[r²SCAN] Cr2Co5Ni4 in C2/m: net magnetization = 1.02 T, spin polarization ratio at the Fermi level = -36 %
[r²SCAN] SrAuSi3 in #107: average volume per atom = 19.4 Å³/atom